Relaxed structures from a DFT study of these cases:
- Si on Ga's site with added H near the interface of Al2O3 on GaN(0001)
- Si on Ga's site near the interface of Al2O3 on GaN(0001)

They can include metastable forms and reference structures, such as a clean host or a free molecule. Learned potentials proposed many of the starting structures, and made any amorphous part.

A periodic cell (Al52Ga74H5N75O79Si, charge +2), relaxed in r2SCAN:
286
Lattice="11.4785 0 0 -0.4415 11.47 0 -0.3313 -0.3754 23.6772" pbc="T T T"
N 7.863 5.502 0.043
N 8.741 2.464 0.114
N 2.526 4.016 0.072
N 10.951 4.791 0.129
N 0.8 10.093 0.059
N 6.55 0.18 0.215
N 0.331 1.698 0.178
N 4.756 6.261 0.162
N 1.683 7.06 0.237
N 6.975 8.553 0.15
N 3.907 9.369 0.205
N 10.042 7.833 0.293
N 9.152 10.893 0.283
Ga 5.178 1.495 0.639
Ga 2.149 2.212 0.67
Ga 7.358 3.745 0.666
Ga 4.315 4.468 0.737
Ga 2.55 10.632 0.738
Ga 8.306 0.74 0.845
Ga 10.472 3.017 0.765
Ga 1.222 5.244 0.793
Ga 9.574 6.007 0.801
Ga 6.56 6.751 0.764
Ga 3.481 7.556 0.785
Ga 0.339 8.345 0.808
Ga 5.693 9.836 0.792
Ga 10.957 11.352 0.771
Ga 8.691 9.088 0.883
N 5.218 1.457 2.64
N 2.095 2.228 2.654
N 10.507 2.976 2.728
N 7.406 3.737 2.678
N 4.31 4.485 2.712
N 1.226 5.274 2.746
N 6.535 6.791 2.734
N 3.436 7.534 2.732
N 5.688 9.863 2.737
N 10.94 11.395 2.725
N 8.295 0.698 2.783
N 9.616 6.02 2.763
N 0.351 8.314 2.754
N 8.74 9.096 2.818
N 2.554 10.627 2.794
Ga 3.46 1.028 3.244
Ga 5.657 3.229 3.326
Ga 4.774 6.26 3.347
Ga 3.944 9.294 3.267
Ga 0.726 10.096 3.312
Ga 6.52 0.192 3.356
Ga 0.351 1.706 3.357
Ga 8.731 2.493 3.369
Ga 2.548 3.996 3.353
Ga 10.942 4.753 3.386
Ga 7.845 5.503 3.36
Ga 1.672 7.045 3.389
Ga 10.059 7.797 3.395
Ga 6.976 8.565 3.399
Ga 9.175 10.892 3.401
N 6.524 0.183 5.315
N 3.444 0.992 5.25
N 0.352 1.679 5.336
N 8.744 2.47 5.333
N 5.649 3.226 5.297
N 2.536 3.99 5.322
N 10.944 4.746 5.349
N 7.854 5.522 5.319
N 4.759 6.29 5.309
N 6.973 8.591 5.349
N 3.916 9.318 5.263
N 0.785 10.108 5.308
Ga 2.597 10.636 5.261
N 1.658 7.059 5.356
N 10.084 7.818 5.365
N 9.207 10.883 5.369
Ga 5.206 1.454 5.948
Ga 4.317 4.499 5.924
Ga 6.532 6.795 5.95
Ga 3.434 7.553 5.945
Ga -0.07 -0.09 6
Ga 8.297 0.686 5.964
Ga 2.099 2.215 5.973
Ga 10.507 2.962 5.985
Ga 7.412 3.742 5.955
Ga 1.219 5.265 5.99
Ga 9.615 6.023 5.97
Ga 0.358 8.34 5.996
Ga 8.746 9.09 5.979
Ga 5.653 9.876 5.955
H 2.179 10.657 7.199
N 8.299 0.658 7.921
N 5.146 1.43 7.897
N 2.086 2.202 7.936
N 7.411 3.734 7.908
N 4.304 4.51 7.869
N 9.616 6.03 7.924
N 6.531 6.815 7.895
N 3.41 7.58 7.893
N 8.744 9.088 7.93
N 5.587 9.889 7.902
N 10.526 2.923 7.95
N 1.2 5.294 7.964
N 0.364 8.467 8.014
N -0.425 11.259 8.025
N 2.34 10.589 8.198
Ga 5.627 3.235 8.513
Ga 2.56 4.001 8.548
Ga 4.763 6.294 8.495
Ga 6.95 8.614 8.526
Ga 6.503 0.201 8.571
Ga 8.732 2.448 8.559
Ga 10.897 4.74 8.596
Ga 7.835 5.531 8.568
Ga 1.676 7.074 8.603
Ga 10.031 7.793 8.61
Ga 3.864 9.324 8.577
Ga 9.169 10.86 8.604
Ga 3.412 0.997 8.651
Ga 0.355 1.661 8.662
Si 0.696 10.061 8.711
N 5.617 3.252 10.434
N 4.762 6.326 10.412
N 6.47 0.254 10.509
N 8.731 2.451 10.489
N 2.587 3.982 10.502
N 7.799 5.538 10.524
N 10.046 7.756 10.548
N 6.963 8.675 10.451
N 3.831 9.376 10.492
N 0.755 10.02 10.467
N 9.197 10.886 10.535
N 3.387 0.936 10.569
N 0.335 1.632 10.637
N 10.863 4.745 10.561
N 1.681 7.041 10.567
Ga 1.211 5.218 11.02
Ga 7.38 3.722 11.059
Ga 4.368 4.561 11.081
Ga 6.493 6.872 11.086
Ga 3.478 7.585 11.114
Ga 8.742 9.11 11.117
Ga 5.617 9.932 11.092
Ga 8.259 0.675 11.198
Ga 5.143 1.529 11.2
Ga 2.11 2.229 11.227
Ga 10.461 2.933 11.167
Ga 2.527 10.617 11.208
Ga 9.515 6.015 11.297
Ga 0.304 8.214 11.273
Ga -0.55 11.287 11.316
H 8.294 0.588 12.727
O 1.102 5.035 12.842
O 6.566 7.407 12.838
O 7.308 3.36 12.873
O 4.779 4.79 12.912
O 3.869 7.518 12.901
O 9.061 8.957 12.929
O 5.296 10.027 12.89
O 4.762 1.948 12.963
O 1.829 2.459 13.044
O 10.393 3.01 13.088
O 9.023 6.134 13.14
O -0.239 10.675 13.058
O 2.52 10.813 13.064
O 0.221 7.847 13.153
Al 8.121 7.672 13.683
Al 5.602 3.317 13.76
Al 0.51 3.598 13.813
Al 5.276 8.414 13.828
Al 8.719 2.913 13.901
Al 4.035 6.073 13.928
Al 0.846 6.381 13.954
Al 4.119 10.94 13.97
Al 10.553 9.185 14.094
Al 1.12 11.117 14.306
Al 2.865 2.388 14.509
O 8.662 1.337 14.749
O -0.278 5.228 14.836
O 2.435 6.195 14.764
Al 9.345 5.745 14.927
O 6.954 8.641 14.859
O 5.557 0.483 15.018
O 4.124 3.606 14.989
O 4.226 9.448 14.982
O 5.077 6.879 15.07
O 9.651 7.636 15.1
O 3.086 0.704 15.162
O 0.425 0.77 15.174
O 6.663 2.988 15.226
O 8.975 4.031 15.189
O 0.695 9.599 15.22
O 9.437 10.257 15.21
Al 10.148 0.511 15.382
O 1.384 3.127 15.354
Al 7.04 1.185 15.603
O 7.528 5.963 15.645
Al 7.956 9.657 15.948
Al 6.498 7.334 16.137
Al 7.459 4.239 16.291
Al 4.528 0.848 16.509
Al 2.433 6.51 16.509
Al 0.636 1.994 16.64
Al -0.147 5.103 16.648
O 7.269 11.114 16.574
Al 4.336 3.971 16.722
Al 4.072 9.179 16.674
O 10.336 1.48 16.835
O 0.74 6.567 16.861
O 2.602 8.228 16.852
Al 0.967 9.063 16.885
O 9.732 5.84 16.959
Al 9.612 7.624 17.035
O 7.964 8.285 17.084
O 6.159 1.46 17.218
O 3.809 2.367 17.26
O 5.914 4.54 17.36
O 3.212 5.215 17.416
O 5.328 8.073 17.358
O 10.752 8.923 17.434
O 0.036 3.591 17.509
O 3.985 10.772 17.474
O 8.502 3.835 17.773
Al 9.545 2.467 18.034
Al 7.147 0.381 18.094
O 1.528 1.402 18.116
O 1.548 9.85 18.468
Al 9.055 5.372 18.701
O 8.497 1.197 18.771
Al 3.276 2.315 18.945
O 9.692 7.231 19.005
Al 5.068 7.687 19.069
Al 10.274 9.326 19.116
Al 1.536 -0.022 19.2
Al 5.884 4.643 19.19
O 5.909 10.805 19.264
O -0.627 11.04 19.308
Al 0.308 3.488 19.386
O 2.135 3.679 19.37
Al 2.921 5.328 19.375
O 4.642 6.02 19.425
O 3.745 8.824 19.443
O 8.687 10.133 19.38
Al 4.097 10.664 19.372
O 10.566 2.214 19.496
O 10.701 4.973 19.453
O 1.663 6.65 19.45
O 3.39 0.608 19.612
Al 9.869 0.518 19.69
O 4.798 3.273 19.659
O 7.527 5.214 19.703
Al 1.939 8.453 19.653
Al -0.203 6.679 19.824
O 6.496 8.099 19.944
Al 7.113 9.692 19.869
O 0.107 8.516 20.087
O 1.578 -0.28 21.147
O 6.728 2.081 21.347
O 0.529 3.629 21.317
O 3.038 5.151 21.304
O 3.979 10.631 21.343
O 9.331 0.641 21.423
Al 5.236 2.941 21.532
O 5.804 4.77 21.529
O 2.034 8.648 21.483
O 3.407 2.289 21.571
O 8.958 3.861 21.584
Al 7.599 5.133 21.636
O 10.785 6.325 21.566
O 7.238 9.761 21.643
Al 3.162 0.464 21.668
O 8.021 6.92 21.727
Al 2.233 3.65 21.848
O 4.829 7.649 21.758
O 10.033 9.269 21.765
Al 0.474 9.594 21.764
Al 8.344 2.138 21.896
Al 10.603 4.525 21.915
Al 6.633 8.07 21.881
Al 4.48 5.899 21.97
Al 3.662 9.008 22.009
Al 9.625 7.53 22.14
Al 8.762 10.483 22.136
H -0.033 1.308 22.834
H 6.266 -0.221 22.871
H 1.342 6.702 22.893
N 5.267 2.874 23.647
N 3.093 0.516 23.671

A periodic cell (Al52Ga74H5N75O79Si, charge +2), relaxed in r2SCAN:
286
Lattice="11.4785 0 0 -0.4415 11.47 0 -0.3313 -0.3754 23.6772" pbc="T T T"
N 7.851 5.501 0.044
N 8.725 2.466 0.097
N 2.519 4.011 0.074
N 10.945 4.795 0.115
N 0.786 10.093 0.06
N 6.52 0.171 0.224
N 0.327 1.686 0.217
N 4.738 6.266 0.174
N 1.681 7.058 0.248
N 6.948 8.551 0.151
N 3.9 9.361 0.186
N 10.035 7.829 0.286
N 9.148 10.892 0.308
Ga 5.149 1.49 0.664
Ga 2.166 2.202 0.673
Ga 10.454 3.026 0.737
Ga 7.34 3.744 0.664
Ga 4.304 4.47 0.745
Ga 2.553 10.631 0.719
Ga 8.273 0.747 0.817
Ga 1.216 5.241 0.791
Ga 9.564 6.004 0.795
Ga 6.544 6.747 0.767
Ga 3.475 7.574 0.816
Ga 0.333 8.341 0.806
Ga 5.659 9.826 0.82
Ga 10.957 11.335 0.806
Ga 8.668 9.065 0.861
N 5.168 1.447 2.67
N 2.128 2.216 2.656
N 10.475 2.999 2.696
N 7.385 3.734 2.677
N 4.301 4.495 2.717
N 1.219 5.263 2.747
N 6.518 6.784 2.735
N 2.557 10.629 2.695
N 8.248 0.714 2.751
N 9.601 6.023 2.757
N 3.425 7.567 2.766
N 0.344 8.307 2.752
N 8.702 9.063 2.791
N 5.641 9.857 2.768
N 10.937 11.381 2.824
Ga 3.425 0.94 3.341
Ga 0.363 1.79 3.263
Ga 5.632 3.22 3.329
Ga 0.845 10.058 3.31
Ga 9.071 10.863 3.295
Ga 6.48 0.192 3.362
Ga 8.71 2.495 3.357
Ga 2.551 3.99 3.356
Ga 10.929 4.766 3.383
Ga 7.83 5.5 3.357
Ga 4.754 6.273 3.355
Ga 1.668 7.035 3.396
Ga 10.05 7.8 3.386
Ga 6.934 8.556 3.4
Ga 3.87 9.355 3.374
Ga 11.346 -0.066 5.27
N 6.508 0.182 5.32
N 3.404 0.924 5.323
N 0.349 1.743 5.263
N 8.738 2.466 5.323
N 5.636 3.219 5.299
N 2.53 3.986 5.325
N 10.935 4.748 5.346
N 7.846 5.517 5.318
N 4.749 6.291 5.315
N 3.841 9.366 5.346
N 0.784 10.098 5.301
N 9.119 10.866 5.286
N 1.645 7.058 5.364
N 10.066 7.817 5.356
N 6.954 8.586 5.35
Ga 4.312 4.499 5.927
Ga 8.27 0.693 5.958
Ga 5.178 1.446 5.95
Ga 2.104 2.209 5.975
Ga 10.492 2.969 5.983
Ga 7.4 3.737 5.952
Ga 1.215 5.263 5.991
Ga 9.605 6.022 5.969
Ga 6.522 6.789 5.951
Ga 3.428 7.561 5.956
Ga 0.335 8.339 5.995
Ga 8.729 9.079 5.97
Ga 5.624 9.87 5.958
Ga 2.519 10.628 5.983
H -0.236 11.268 7.235
N 8.321 0.65 7.913
N 5.157 1.421 7.9
N 2.089 2.193 7.938
N 10.536 2.917 7.948
N 7.424 3.726 7.905
N 4.315 4.501 7.871
N 9.629 6.033 7.923
N 6.546 6.806 7.896
N 3.427 7.564 7.905
N 8.766 9.089 7.92
N 5.61 9.88 7.907
N 1.21 5.276 7.966
N 0.392 8.457 8.013
N 2.387 10.568 7.997
N -0.378 11.25 8.239
Ga 5.635 3.222 8.509
Ga 4.777 6.286 8.497
Ga 6.964 8.605 8.522
Ga 6.514 0.193 8.565
Ga 3.409 0.932 8.61
Ga 8.742 2.441 8.56
Ga 2.577 3.987 8.552
Ga 10.906 4.741 8.597
Ga 7.849 5.524 8.566
Ga 1.698 7.051 8.601
Ga 10.059 7.798 8.613
Ga 3.865 9.335 8.559
Ga 9.157 10.842 8.628
Ga 0.383 1.715 8.717
Si 0.853 10.02 8.708
N 5.637 3.246 10.428
N 4.786 6.314 10.414
N 6.993 8.662 10.447
N 6.497 0.243 10.502
N 3.402 0.92 10.546
N 8.749 2.441 10.49
N 2.606 3.968 10.506
N 7.821 5.529 10.522
N 10.076 7.753 10.55
N 3.861 9.366 10.484
N 0.829 9.999 10.468
N 9.222 10.876 10.547
N 10.879 4.736 10.562
N 1.704 7.023 10.567
N 0.356 1.636 10.669
Ga 1.229 5.204 11.021
Ga 7.396 3.715 11.058
Ga 4.387 4.551 11.08
Ga 6.515 6.861 11.085
Ga 3.502 7.576 11.105
Ga 8.766 9.098 11.124
Ga 5.643 9.919 11.08
Ga 8.278 0.668 11.206
Ga 5.163 1.516 11.176
Ga 2.145 2.217 11.243
Ga 10.471 2.93 11.183
Ga 2.572 10.609 11.216
Ga 9.535 6.011 11.297
Ga 0.339 8.204 11.275
Ga -0.509 11.27 11.306
H 8.309 0.584 12.734
O 1.106 5.025 12.843
O 6.586 7.395 12.837
O 4.796 1.923 12.94
O 7.32 3.359 12.871
O 4.784 4.775 12.915
O 3.886 7.509 12.896
O 9.079 8.949 12.934
O 5.325 10.011 12.881
O -0.211 10.663 13.049
O 1.843 2.456 13.06
O 10.394 3.004 13.098
O 9.04 6.125 13.14
O 2.55 10.817 13.073
O 0.238 7.841 13.156
Al 8.138 7.663 13.686
Al 5.606 3.298 13.752
Al 0.509 3.595 13.817
Al 5.296 8.399 13.823
Al 8.718 2.907 13.908
Al 4.044 6.066 13.924
Al 0.854 6.372 13.955
Al 4.155 10.921 13.955
Al 10.57 9.181 14.094
Al 1.137 11.123 14.31
Al 2.846 2.389 14.544
O 8.66 1.328 14.751
O -0.274 5.22 14.834
O 2.444 6.188 14.761
Al 9.353 5.735 14.928
O 6.966 8.631 14.857
O 5.55 0.48 15.018
O 4.128 3.586 14.99
O 4.247 9.437 14.976
O 5.089 6.869 15.066
O 9.662 7.626 15.101
O 3.066 0.711 15.188
O 0.42 0.772 15.164
O 6.669 2.98 15.221
O 8.983 4.022 15.196
O 0.703 9.605 15.222
O 9.444 10.249 15.208
Al 10.146 0.504 15.38
O 1.369 3.132 15.371
Al 7.037 1.178 15.603
O 7.537 5.955 15.643
Al 7.962 9.65 15.948
Al 6.505 7.327 16.137
Al 7.462 4.231 16.291
Al 4.519 0.841 16.509
Al 2.436 6.503 16.507
Al 0.626 1.981 16.645
Al -0.145 5.085 16.646
O 7.268 11.106 16.572
Al 4.339 3.964 16.722
Al 4.077 9.171 16.668
O 10.332 1.458 16.842
O 2.602 8.224 16.844
O 0.746 6.543 16.864
Al 0.974 9.072 16.887
O 9.737 5.83 16.96
Al 9.619 7.614 17.032
O 7.971 8.276 17.082
O 6.155 1.453 17.215
O 3.807 2.364 17.264
O 5.917 4.535 17.355
O 3.217 5.21 17.413
O 5.332 8.066 17.356
O 10.759 8.913 17.432
O 0.009 3.574 17.516
O 3.984 10.762 17.471
O 8.5 3.828 17.777
Al 9.552 2.464 18.035
Al 7.146 0.377 18.093
O 1.521 1.397 18.117
O 1.549 9.85 18.47
Al 9.053 5.366 18.702
O 8.494 1.196 18.773
Al 3.276 2.317 18.951
O 9.691 7.224 19.002
Al 5.067 7.685 19.069
Al 10.27 9.322 19.111
Al 1.532 -0.024 19.202
Al 5.881 4.643 19.183
O 5.906 10.805 19.265
O -0.631 11.034 19.305
Al 0.304 3.479 19.392
O 2.129 3.679 19.362
Al 2.921 5.326 19.374
O 4.641 6.017 19.418
O 1.66 6.648 19.45
O 3.741 8.818 19.442
O 8.682 10.13 19.375
Al 4.093 10.659 19.369
O 10.563 2.205 19.505
O 10.695 4.965 19.465
O 3.388 0.606 19.609
Al 9.863 0.51 19.69
O 4.794 3.277 19.656
O 7.519 5.215 19.703
Al 1.934 8.451 19.653
Al -0.204 6.676 19.821
O 6.492 8.105 19.947
Al 7.11 9.697 19.878
O 0.1 8.514 20.085
O 1.572 -0.279 21.144
O 6.715 2.081 21.34
O 0.526 3.624 21.318
O 3.031 5.148 21.304
O 3.976 10.626 21.334
O 9.324 0.636 21.426
Al 5.225 2.942 21.532
O 5.792 4.769 21.54
O 2.025 8.65 21.481
O 3.402 2.292 21.558
O 8.948 3.863 21.578
Al 7.588 5.134 21.637
O 10.782 6.329 21.563
Al 3.162 0.463 21.661
O 8.011 6.921 21.73
O 4.822 7.64 21.749
O 7.24 9.761 21.653
O 10.025 9.271 21.765
Al 0.464 9.596 21.762
Al 8.333 2.139 21.88
Al 2.228 3.649 21.852
Al 10.596 4.528 21.899
Al 6.621 8.069 21.883
Al 4.468 5.897 21.983
Al 3.657 9.001 22
Al 9.619 7.529 22.133
Al 8.761 10.484 22.151
H 6.209 -0.238 22.879
H -0.03 1.266 22.872
H 1.357 6.703 22.904
N 3.087 0.514 23.645
N 5.251 2.867 23.657

A periodic cell (Al52Ga74H5N75O79Si, charge +2), relaxed in r2SCAN:
286
Lattice="11.4785 0 0 -0.4415 11.47 0 -0.3313 -0.3754 23.6772" pbc="T T T"
N 7.861 5.494 0.05
N 0.798 10.085 0.049
N 8.742 2.455 0.125
N 2.528 4.002 0.081
N 10.954 4.782 0.138
N 6.542 0.17 0.245
N 0.339 1.686 0.202
N 4.75 6.261 0.182
N 6.965 8.552 0.162
N 3.906 9.36 0.196
N 1.686 7.057 0.261
N 10.043 7.829 0.306
N 9.156 10.888 0.296
Ga 5.162 1.481 0.674
Ga 2.162 2.192 0.702
Ga 7.355 3.735 0.679
Ga 2.55 10.625 0.742
Ga 10.476 3.004 0.777
Ga 4.314 4.462 0.752
Ga 1.228 5.237 0.803
Ga 9.575 6 0.808
Ga 6.559 6.747 0.776
Ga 3.484 7.569 0.821
Ga 0.343 8.351 0.831
Ga 5.671 9.825 0.829
Ga 10.968 11.335 0.798
Ga 8.302 0.73 0.859
Ga 8.684 9.084 0.892
N 5.189 1.436 2.677
N 2.115 2.196 2.686
N 10.507 2.965 2.737
N 7.4 3.724 2.688
N 4.31 4.484 2.723
N 6.535 6.784 2.743
N 2.548 10.619 2.717
N 10.956 11.372 2.749
N 8.294 0.687 2.795
N 1.232 5.257 2.753
N 9.616 6.01 2.766
N 3.441 7.558 2.766
N 0.357 8.322 2.775
N 8.728 9.089 2.824
N 5.653 9.852 2.774
Ga 3.437 0.933 3.34
Ga 5.644 3.21 3.332
Ga 6.513 0.182 3.369
Ga 0.358 1.691 3.359
Ga 8.73 2.482 3.374
Ga 2.553 3.97 3.359
Ga 10.945 4.743 3.386
Ga 7.843 5.494 3.361
Ga 4.768 6.266 3.353
Ga 1.679 7.036 3.385
Ga 10.06 7.797 3.384
Ga 6.959 8.564 3.406
Ga 3.876 9.352 3.365
Ga 0.801 10.107 3.375
Ga 9.185 10.881 3.4
N 6.529 0.176 5.331
N 3.426 0.924 5.324
N 0.351 1.673 5.343
N 8.745 2.462 5.343
N 5.646 3.214 5.304
N 2.542 3.972 5.33
N 7.853 5.511 5.322
N 4.766 6.281 5.316
N 1.669 7.033 5.349
N 3.872 9.35 5.335
N 0.792 10.095 5.331
N 10.946 4.735 5.352
N 10.069 7.802 5.354
N 6.972 8.584 5.36
N 9.201 10.875 5.373
Ga 5.194 1.439 5.946
Ga 7.408 3.733 5.949
Ga 4.32 4.491 5.921
Ga 6.535 6.788 5.948
Ga 3.443 7.553 5.939
Ga 0.353 8.313 5.939
Ga 2.548 10.614 5.934
Ga 8.297 0.676 5.965
Ga 2.106 2.195 5.975
Ga 10.512 2.951 5.979
Ga 1.228 5.249 5.977
Ga 9.614 6.013 5.957
Ga 8.747 9.084 5.972
Ga 5.642 9.866 5.955
Ga -0.509 11.363 5.969
N 8.327 0.652 7.936
N 5.163 1.421 7.905
N 7.414 3.736 7.908
N 4.313 4.501 7.872
N 9.628 6.031 7.918
N 6.548 6.815 7.899
N 3.435 7.563 7.896
N 0.396 8.423 7.945
N 8.771 9.093 7.938
N 5.618 9.884 7.914
N 2.421 10.566 7.943
N 2.085 2.186 7.953
N 10.536 2.917 7.957
N 1.216 5.271 7.958
N -0.383 11.24 8.019
Ga 8.737 2.455 8.538
Ga 5.629 3.223 8.504
Ga 2.573 3.978 8.539
Ga 4.78 6.286 8.486
Ga 6.972 8.615 8.52
Ga 3.869 9.335 8.538
Si 0.838 10.035 8.488
Ga 6.521 0.196 8.561
Ga 3.409 0.925 8.582
Ga 10.912 4.743 8.571
Ga 7.849 5.531 8.556
Ga 1.703 7.048 8.568
Ga 10.066 7.798 8.581
Ga 9.219 10.859 8.592
Ga 0.358 1.641 8.653
N 0.905 9.889 10.308
N 5.616 3.251 10.431
N 4.784 6.322 10.41
N 6.47 0.262 10.521
N 3.374 0.919 10.529
N 8.726 2.481 10.473
N 2.599 3.963 10.5
N 10.873 4.793 10.546
N 7.811 5.548 10.522
N 1.718 7.006 10.546
N 10.071 7.777 10.531
N 6.992 8.686 10.453
N 3.848 9.376 10.471
H 0.048 10.394 10.503
N 9.216 10.908 10.548
N 0.298 1.68 10.669
Ga 1.235 5.199 11.009
Ga 10.431 3.03 11.146
Ga 7.369 3.74 11.05
Ga 4.374 4.562 11.075
Ga 6.507 6.881 11.078
Ga 3.503 7.585 11.092
Ga 8.768 9.117 11.117
Ga 5.627 9.927 11.083
Ga 8.224 0.721 11.168
Ga 5.121 1.533 11.178
Ga 2.12 2.218 11.215
Ga 0.34 8.132 11.249
Ga 2.565 10.619 11.198
Ga 9.518 6.042 11.288
Ga 11.026 0.2 11.649
H 8.505 0.641 12.689
O 1.096 5.017 12.832
O 6.574 7.413 12.834
O 7.301 3.331 12.858
O 4.782 4.781 12.913
O 3.883 7.53 12.886
O 9.077 8.961 12.931
O 5.301 10.041 12.883
O 4.735 1.936 12.952
O 1.822 2.428 13.031
O -0.241 10.711 13.039
O 10.39 2.984 13.079
O 9.037 6.143 13.137
O 0.237 7.839 13.138
O 2.513 10.794 13.055
Al 8.124 7.674 13.682
Al 5.597 3.3 13.757
Al 0.515 3.585 13.811
Al 5.284 8.428 13.823
Al 8.703 2.907 13.907
Al 4.053 6.085 13.908
Al 0.858 6.368 13.948
Al 4.118 10.949 13.97
Al 10.549 9.151 14.125
Al 1.141 11.117 14.337
Al 2.878 2.367 14.485
O 8.663 1.325 14.747
O 2.453 6.183 14.74
O -0.263 5.221 14.838
Al 9.357 5.747 14.931
O 6.961 8.648 14.852
O 5.555 0.498 15.018
O 4.138 3.569 14.989
O 4.242 9.46 14.98
O 3.086 0.678 15.146
O 5.083 6.887 15.061
O 9.661 7.643 15.097
O 0.42 0.756 15.183
O 6.682 2.983 15.212
O 8.976 4.037 15.176
O 0.678 9.577 15.202
O 9.438 10.26 15.208
O 1.403 3.105 15.333
Al 10.145 0.513 15.416
Al 7.044 1.184 15.609
O 7.535 5.969 15.639
Al 7.957 9.658 15.95
Al 6.5 7.338 16.135
Al 7.457 4.244 16.284
Al 4.538 0.85 16.523
Al 2.46 6.522 16.482
Al 0.649 2.015 16.647
O 7.278 11.117 16.576
Al 4.326 3.962 16.721
Al -0.121 5.143 16.655
Al 4.088 9.189 16.675
O 10.338 1.528 16.83
O 0.747 6.647 16.791
O 2.627 8.233 16.823
O 9.744 5.845 16.945
Al 0.956 8.993 16.872
Al 9.601 7.624 17.055
O 7.958 8.283 17.077
O 6.171 1.463 17.221
O 3.809 2.358 17.269
O 5.91 4.533 17.348
O 3.197 5.212 17.393
O 5.336 8.074 17.356
O 10.733 8.93 17.43
O 0.1 3.629 17.498
O 3.998 10.776 17.477
O 8.504 3.846 17.763
Al 9.524 2.47 18.046
Al 7.148 0.376 18.102
O 1.524 1.394 18.108
O 1.535 9.825 18.448
Al 9.055 5.373 18.706
O 8.498 1.195 18.776
Al 3.299 2.316 18.97
O 9.68 7.219 18.995
Al 5.07 7.684 19.071
Al 10.28 9.344 19.117
Al 1.546 -0.033 19.184
Al 5.885 4.64 19.187
O 5.914 10.801 19.27
O -0.624 11.051 19.302
Al 0.321 3.497 19.381
O 2.149 3.678 19.369
O 10.707 4.978 19.433
Al 2.92 5.33 19.381
O 4.639 6.012 19.4
O 1.651 6.646 19.428
O 3.742 8.819 19.429
O 8.686 10.137 19.37
Al 4.102 10.656 19.386
O 10.569 2.228 19.483
O 3.393 0.597 19.601
Al 1.935 8.45 19.65
Al 9.876 0.526 19.699
O 4.815 3.264 19.659
O 7.526 5.207 19.705
Al -0.214 6.679 19.834
O 6.498 8.099 19.945
Al 7.12 9.69 19.881
O 0.099 8.509 20.081
O 1.584 -0.293 21.135
O 0.533 3.638 21.311
O 3.038 5.152 21.306
O 3.977 10.62 21.337
O 9.336 0.641 21.428
O 6.733 2.081 21.352
Al 5.24 2.936 21.55
O 5.797 4.769 21.537
O 2.033 8.636 21.474
O 3.408 2.286 21.554
O 8.96 3.859 21.587
O 10.773 6.318 21.567
Al 3.16 0.456 21.679
Al 7.596 5.13 21.651
O 8.016 6.918 21.735
O 4.828 7.638 21.75
O 7.244 9.759 21.651
O 10.028 9.264 21.759
Al 0.475 9.589 21.773
Al 8.346 2.135 21.912
Al 2.235 3.647 21.86
Al 10.604 4.518 21.933
Al 6.629 8.069 21.896
Al 4.475 5.894 21.997
Al 3.659 8.997 22.014
Al 9.621 7.528 22.155
Al 8.767 10.482 22.152
H 6.25 -0.235 22.901
H -0.016 1.291 22.858
H 1.355 6.708 22.917
N 3.093 0.51 23.659
N 5.263 2.861 23.661
